r²SCAN predicts that the (001) surface of Pd₅Se₄ (space group No. 14) has an E_vac − EF of 5.31 eV. r²SCAN gives the (041) surface of La₂SbS₅ (space group No. 55) an E_vac − EF of 4.20 eV. GGA-PBEsol gives the (210) surface of V3Zn (space group Pm-3n) an E_vac − EF of 4.31 eV. r²SCAN predicts that the (221) surface of Mg₂Ag₅ (space group No. 15) has an E_vac − EF of 4.09 eV. r²SCAN predicts that the (011) surface of CuMnTiS₄ (space group No. 74) has an E_vac − EF of 4.55 eV. r²SCAN gives the (11-20) surface of LuMn₆AlGe₅ (space group No. 187) an E_vac − EF of 3.87 eV. r2SCAN+rVV10 gives the (010) surface of Zr₂Se₃ (space group No. 12) an E_vac − EF of 4.27 eV. r²SCAN gives the (201) surface of Sc₄GeS₃ (space group No. 65) an E_vac − EF of 3.20 eV. r²SCAN predicts that the (103) surface of LaNi₂In₂ (space group No. 129) (spin-restricted) has an E_vac − EF of 3.79 eV. r²SCAN predicts that the (041) surface of La₂Pd₄Cu₃ (space group No. 64) has an E_vac − EF of 3.59 eV. r2SCAN+rVV10 predicts that the (103) surface of In₂PbSe (space group No. 122) has an E_vac − EF of 4.17 eV. r2SCAN+rVV10 gives the (120) surface of Nb3Mo3AlSn (space group Pmm2) an E_vac − EF of 4.15 eV. r2SCAN+rVV10 gives the (21-1) surface of Pd3AgBi (space group P21/m) an E_vac − EF of 4.63 eV. r²SCAN predicts that the (110) surface of FeCo5Al4 (space group P4/mmm) has an E_vac − EF of 4.92 eV. r²SCAN gives the (11-24) surface of SrNi₂Ge (space group No. 194) (spin-restricted) an E_vac − EF of 3.28 eV. r²SCAN predicts that the (130) surface of BaAu₃Cd₂ (space group No. 63) has an E_vac − EF of 3.46 eV. r²SCAN gives the (110) surface of NaHg₇ (space group No. 225) an E_vac − EF of 3.83 eV. r²SCAN predicts that the (010) surface of Hf₅TiC₅ (space group No. 12) has an E_vac − EF of 3.64 eV. r²SCAN predicts that the (10-10) surface of Fe₃AlSi₂ (space group No. 191) has an E_vac − EF of 4.44 eV. r2SCAN+rVV10 predicts that the (104) surface of V₅Ru₂Os (space group No. 139) has an E_vac − EF of 4.22 eV. r²SCAN predicts that the (100) surface of TiIrGe (space group No. 62) has an E_vac − EF of 3.56 eV. r²SCAN predicts that the (113) surface of Zr2CoGa8 (space group P4/mmm) (no spin) has an E_vac − EF of 4.47 eV. r²SCAN predicts that the (10-10) surface of Sc₆Zr₂O (space group No. 164) has an E_vac − EF of 3.45 eV. r²SCAN predicts that the (301) surface of Ti₄Ga₅ (space group No. 139) has an E_vac − EF of 4.50 eV.